Simulation summary

formula & symmetry & case & method & remark & result \\
\hline
Ni-Cu-Zn compound NiCu$_6$Zn & No. 123 & substitutional Li on the Cu site (site 1 of 2), substituted fraction x = 1/24 & DFT-r2SCAN & - & density of states within about 0.4 eV of the Fermi level 0.344 states/eV per atom \\
Al$_3$HfNiPt$_2$Ti$_2$ & No. 38 & - & DFT-r2SCAN & - & density of states within about 0.4 eV of the Fermi level 0.511 states/eV per atom; shear modulus (Hill average) 72.27 GPa; Young's modulus (Hill average) 189.4 GPa; Poisson's ratio (Hill average) 0.310; longitudinal speed of sound in a polycrystal 5.277 km/s; transverse speed of sound in a polycrystal 2.767 km/s \\
Sr2TiRuO6 & Fm-3m & Ba substituting for Sr, 1 in 8 & r2SCAN+rVV10 & doubtful & density of states within about 0.4 eV of the Fermi level 0.229 states/eV per atom \\
V-Mo-Fe compound V$_6$MoFe & No. 200 & neutral vanadium on the Mo site, periodic cell with 32 atoms & DFT (LDA) & - & density of states within about 0.4 eV of the Fermi level 1.159 states/eV per atom \\
Sc6Al2N & Fm-3m & - & DFT (LDA) & - & density of states within about 0.4 eV of the Fermi level 0.831 states/eV per atom \\
Hf-Pt-In compound Hf$_6$PtIn$_2$ & No. 189 & neutral In vacancy, periodic cell with 27 atoms & DFT-r2SCAN & - & density of states within about 0.4 eV of the Fermi level 0.845 states/eV per atom \\
HfS$_3$Te$_3$Zr$_2$ & No. 1 & - & rev-vdW-DF2 & - & density of states within about 0.4 eV of the Fermi level 0.226 states/eV per atom \\
ordered Sn$_{0.0625}$Ge$_{0.6875}$Si$_{0.25}$ & No. 1 & neutral Si vacancy (site 2 of 4), periodic cell with 32 atoms & GFN1-xTB (tight binding) & - & density of states within about 0.4 eV of the Fermi level 0.259 states/eV per atom \\